Computed values

r2SCAN+rVV10 gives a freestanding ZrO2 membrane with (100) faces and 6 cation layers, derived from the monoclinic P21/c polymorph (in-plane lattice relaxed, with areas as cut, bare) (remark: not checked against measurements) an E_surf (mean of both faces) of 1.95 J/m², a total energy relative to the bulk m-phase (P21/c) of 560.9 meV per cation and a size of the vacuum-level shift from one face to the other of 0.00 eV. r2SCAN+rVV10 gives a freestanding Hf0.5Zr0.5O2 membrane with (111) faces and 5 cation layers, derived from the monoclinic P21/c polymorph (Hf and Zr in alternate planes, with 1 HF taken up on each face per 49 Å² cell) (remark: not checked against measurements) an E_surf (mean of both faces, relative to the crystal and free HF at 0 K) of 0.88 J/m², an energy measured from the monoclinic (P21/c) bulk and a reservoir of free HF at 0 K of 268.4 meV per cation and an adsorption energy per HF relative to the bare film (negative if favorable) of -2.341 eV. LDA on r2SCAN+rVV10 geometries gives a free-standing (011) film of 8 cation layers cut from polar orthorhombic (Pca21) HfO2 (polar axis c, with 4 H2O taken up on each face and 1 × (H⁺ taken off on the positive face and H⁺ added on the negative face) per 37 Å² cell) (remark: not checked against measurements) an E_surf (mean of both faces, relative to the crystal and free H2O at 0 K) of -1.01 J/m², an energy measured from the monoclinic (P21/c) bulk and a reservoir of free H2O at 0 K of -244.0 meV per cation and an energy of the parent bulk crystal relative to the bulk monoclinic (P21/c) phase of 48.6 meV per cation.